Compound  Symmetry  Case  Method  Remark  Result
orthorhombic Ti₅Cu  Cmmm  (100) surface, film 6.0 angstroms in thickness  optB88-vdW  -  density of states within about 0.2 eV of the Fermi level 1.740 states/eV per atom
orthorhombic TaNb₂Si₆  C222  In replacing Si (InSi) (next to 2 Nb, 9 Si and 3 Ta), 1 out of 24  LDA  -  density of states within about 0.4 eV of the Fermi level 0.316 states/eV per atom
monoclinic MgIrP  P2₁/c  -  HSE12s  -  density of states within about 0.4 eV of the Fermi level 0.134 states/eV per atom
Hf4Zr12AsP15  I4/mmm  -  PBEsol  -  density of states within about 0.4 eV of the Fermi level 0.442 states/eV per atom
cubic Li₂PtAl  F4̄3m  (110) surface, film 10.6 angstroms in thickness  PBEsol  -  work function 3.85 eV
tetragonal MnFe₃Si₈  P4/mmm  -  HSE06  -  density of states within about 0.4 eV of the Fermi level 0.202 states/eV per atom; spin polarisation near the Fermi level 16.79 %; largest spin moment on one atom 1.044 μB
monoclinic Ba₂LuBiO₆  C2/m  Ge replacing Bi (GeBi), 1 out of 4  r²SCAN  -  net spin moment of the cell 1 μB; largest spin moment on one atom 0.193 μB
orthorhombic Li₃PS₂O₂  Fmm2  -  PBEsol  doubtful  hole mass (harmonic mean over directions) 1.207 m_e